Simulation summary

Within PBEsol, Sm3Ir2Si2 (Cmcm) is found to have a f → unoccupied band transition energy within Hubbard-I of 5.1 eV.